First-principles data

Calculations on RuPb₂ (P4₂/mnm) with r²SCAN+rVV10+SOC yield a mean atomic volume of 25.6 Å^3/atom.

Calculations on the (100) surface of CaZnPtGe2 (I-4m2) (6.2 Å film) with BEEF-vdW (remark: doubtful: it includes the strain energy of another functional's geometry) yield a surface formation energy of 0.86 J m-2.

With DFT-PBEsol, we obtain for Sr4Ni3PdSe8 (C2/m) a mean atomic volume of 24.0 Å^3/atom.

With SG4, we obtain for Au₅Ag₂(110) (C2/c) (9.3 Å slab) an electronic density of states near the Fermi level (within about 0.2 eV) of 0.299 states/eV per atom.

Calculations on Cu substituting for Si in Hf5Si3 (P63/mcm) (1 in 12) with DFT-HSE06 (remark: doubtful: it includes the strain energy of another functional's geometry) yield a ΔE_sub of 2.11 eV.

With DFT-r2SCAN, we obtain for Ca2ScRh7P3 (I-4m2) a cell parameter a of 4.000 Å and a cell parameter along the c axis of 26.21 Å.

Calculations on In₂GaAlSe₆(010) (C2/c) (8.2 Å slab) with DFT-HSE06 yield an IP of 6.25 eV.

With PET-OMAD-S (machine-learned potential), we obtain for Ba₂MgZn₃Si₄ (P4̄m2) a VRH shear modulus G of 39.82 GPa, a Young's modulus (Voigt–Reuss–Hill average) of 97.90 GPa, a C11 of 99.02 GPa, a C12 of 39.53 GPa, a C13 of 39.73 GPa and a C33 of 106.3 GPa.

With DFT-r2SCAN, we obtain for Cl-site Br in Na₃CrCl₆ (P3̄1c) (substituted fraction x = 1/24) a cell parameter a of 6.816 Å, a cell parameter along the c axis of 12.07 Å, a mean dopant–nearest-neighbour distance of 2.521 Å and a ΔV_atom/V_atom of 0.760 %.

With DFT-r2SCAN, we obtain for a (100) film of SrPd2Si2 (about 8 Å thick, with Pt for the outermost Pd) a work function φ of 3.86 eV.

Calculations on a neutral Tl-site vacancy (6-fold site) in Fr₂Tl₃I₅ (C2/m) (relative to the pure elements, supercell of 30 atoms) with DFT-PBEsol yield an E_f of 1.75 eV.

Calculations on GaAl₃SbPAs₂ (Amm2) with LC-ωPBE yield a calculated band-gap energy of 5.46 eV.

Calculations on ZrTiB₄ (P6/mmm) with r²SCAN+D3(BJ)-ATM yield an electronic density of states near the Fermi level (within about 0.4 eV) of 0.122 states/eV per atom.

Calculations on W₈Ge₂GaSi₁₃ (Cm) (middle one of the dopant pairs) with rev-vdW-DF2 (remark: doubtful: it includes the strain energy of another functional's geometry) yield an energy of the pair relative to the two isolated defects of 0.232 eV.

With DFT-PBEsol, we obtain for Sb substituting for Te (next to 4 Cd) in PbCd3Se2Te2 (Cm) (1 in 8) a ΔE_sub of 1.32 eV.

Calculations on Rb₂NiBr₅ (I4mm) with DFT-PBEsol yield a m_h* (harmonic average over directions) of 1.637 m_0.

With DFT-PBEsol, we obtain for InGa₄As₄Sb(010) (Cm) (4.1 Å slab) a surface formation energy of 0.50 J m-2.

With TM, we obtain for Al₃InGe₄O₁₄ (R3̄m) an effective mass of electrons of 0.26 m_0.

With DFT-r2SCAN, we obtain for Ga-site Sn in InGa₃PSb₃ (R3m) (substituted fraction x = 1/12) a cell parameter a of 8.650 Å, a cell parameter along the c axis of 10.57 Å, an average distance from the dopant site to its 4 nearest neighbors of 2.785 Å and a ΔV_atom/V_atom of 2.132 %.

With PET-OMAD-S (machine-learned potential), we obtain for Hf₂ZrTiN₄ (P3m1) a formation energy from the elements of -1.88 eV per atom.

With HSEsol, we obtain for MgAgCl₃ (R3̄) a calculated band-gap energy of 4.41 eV.

With DFT-HSE06, we obtain for Al-site Fe (site 3 of 3) in In₃Al₃P₅Sb (Pm) (substituted fraction x = 1/6) (remark: doubtful: the moment doesn't fit the electron count, so bands are partly filled on this k-mesh) a calculated maximum bandgap in the neighbourhood of the Fermi energy of 0.823 eV, a calculated energy gap between occupied and unoccupied states of 0.000 eV, a net spin magnetisation per cell of 4 μB and a largest single-site spin moment (m_max) of 3.446 μB.

With DFT-PBEsol, we obtain for Hf₃ZrN (Pm3̄m) a bulk modulus K of 154 GPa.

Calculations on MgLaCuGa₂(100) (I4̄m2) (4.3 Å slab) with WC yield a work function φ of 2.77 eV.

With DFT-PBEsol, we obtain for neutral Zn on the Cu site (site 1 of 4) in Cu₉ZnGa₂ (P4/mmm) (cell size N_atoms = 48) an electronic density of states near the Fermi level (within about 0.4 eV) of 0.289 states/eV per atom.

With DFT-PBEsol, we obtain for Ga-site Hg (8-fold site) in Zr₅Ga₄ (P6₃/mcm) (substituted fraction x = 1/16) an electronic density of states near the Fermi level (within about 0.4 eV) of 0.889 states/eV per atom.

With rev-vdW-DF2, we obtain for YOs₃B₂ (P6/mmm) an electronic density of states near the Fermi level (within about 0.4 eV) of 0.600 states/eV per atom.

Calculations on Sc₃SiN(100) (P4/mbm) (6.0 Å slab) with PET-OMAD-S (machine-learned potential) yield a surface formation energy of 1.31 J m-2.

With HSEsol, we obtain for the (11-20) surface of Ba2AgSi (R3m) (4.6 Å film) a calculated band-gap energy of 0.00 eV.

With MS0, we obtain for Al₂SeSTe (Cc) an energy of mixing ΔE_mix (reference states: Al₂Se₂Te and Al₂S₂Te, both in space group I41md) of 1.410 meV atom⁻¹.

With MS1, we obtain for TiNb₅Ge₃ (R3) a formation energy from the elements of -0.07 eV per atom.

With SG4, we obtain for MgLa₂(110) (P4/mmm) (10.6 Å slab) an electronic density of states near the Fermi level (within about 0.2 eV) of 1.413 states/eV per atom.